1. HfZrO4 (space group Pc), Fe on Hf's site, net spin 6 μB at charge 0 and 5 μB at charge -1: r2SCAN (remark: the same atoms are lower as another defect; the spin is unsure; such values missed their lab check) effective phonon energy (charge 0, along the 0/-1 configuration coordinate) 27 meV, relaxation energy (charge -1, from the geometry of charge 0) 1.01 eV, Huang Rhys factor (charge -1, from the geometry of charge 0) 25, effective phonon energy (charge -1, along the 0/-1 configuration coordinate) 34 meV, emission width at 0 K (electron capture at charge 0) 0.53 eV
2. alpha-Al2O3 (space group R-3c, No. 167), N_{O}, net spin 1 μB at charge +2 and 0 μB at charge +1: r2SCAN (remark: the spin is unsure; such values missed their lab check) effective phonon energy (charge +2, along the +2/+1 configuration coordinate) 60 meV, relaxation energy (charge +1, from the geometry of charge +2) 1.75 eV, Huang Rhys factor (charge +1, from the geometry of charge +2) 26, effective phonon energy (charge +1, along the +2/+1 configuration coordinate) 61 meV, emission width at 0 K (electron capture at charge +2) 0.85 eV
3. hexagonal La2O3, N_{O}, net spin 1 μB at charge +6 and 0 μB at charge +5, in a metastable form at charge +5: DD-r²SCAN (remark: it has rearranged away from the named sites; one charge is never the lowest (negative U); an unsure charge correction; such values missed their lab check) effective phonon energy (charge +6, along the +6/+5 configuration coordinate) 33 meV, relaxation energy (charge +5, from the geometry of charge +6) 1.79 eV, Huang Rhys factor (charge +5, from the geometry of charge +6) 45, effective phonon energy (charge +5, along the +6/+5 configuration coordinate) 36 meV, emission width at 0 K (electron capture at charge +6) 0.62 eV
4. zinc-blende GaAs (space group F-43m, No. 216), Te_{As}–V_{Ga} complex, net spin 2 μB at charge 0 and 1 μB at charge -1: DD-r²SCAN (remark: such values missed their lab check) effective phonon energy (charge 0, along the 0/-1 configuration coordinate) 10 meV, relaxation energy (charge -1, from the geometry of charge 0) 0.17 eV, Huang Rhys factor (charge -1, from the geometry of charge 0) 12, effective phonon energy (charge -1, along the 0/-1 configuration coordinate) 13 meV, emission width at 0 K (electron capture at charge 0) 0.12 eV
5. rutile SnO2 (space group P42/mnm), Al on Sn's site, net spin 1 μB at charge 0 and 0 μB at charge -1: r2SCAN (remark: such values missed their lab check) effective phonon energy (charge 0, along the 0/-1 configuration coordinate) 28 meV, relaxation energy (charge -1, from the geometry of charge 0) 0.38 eV, Huang Rhys factor (charge -1, from the geometry of charge 0) 6.2, effective phonon energy (charge -1, along the 0/-1 configuration coordinate) 39 meV, emission width at 0 K (electron capture at charge 0) 0.39 eV
6. monoclinic ZrO2 (space group P21/c), Ti on Zr's site, net spin 2 μB at charge +2 and 1 μB at charge +1: HSE06 (remark: the same atoms are lower as another defect; such values missed their lab check) effective phonon energy (charge +2, along the +2/+1 configuration coordinate) 35 meV, relaxation energy (charge +1, from the geometry of charge +2) 1.49 eV, Huang Rhys factor (charge +1, from the geometry of charge +2) 34, effective phonon energy (charge +1, along the +2/+1 configuration coordinate) 40 meV, emission width at 0 K (electron capture at charge +2) 0.61 eV
7. 3C-SiC, Be_{Si}, net spin 1 μB at charge -1 and 0 μB at charge -2: r2SCAN (remark: such values missed their lab check) effective phonon energy (charge -1, along the -1/-2 configuration coordinate) 52 meV, relaxation energy (charge -2, from the geometry of charge -1) 0.64 eV, Huang Rhys factor (charge -2, from the geometry of charge -1) 8.3, effective phonon energy (charge -2, along the -1/-2 configuration coordinate) 74 meV
8. rutile TiO2, Tc_{Ti}, net spin 3 μB at charge -2 and 4 μB at charge -3: HSE06 (remark: depends on the cell's size; such values missed their lab check) effective phonon energy (charge -2, along the -2/-3 configuration coordinate) 35 meV, relaxation energy (charge -3, from the geometry of charge -2) 0.52 eV, Huang Rhys factor (charge -3, from the geometry of charge -2) 11, effective phonon energy (charge -3, along the -2/-3 configuration coordinate) 32 meV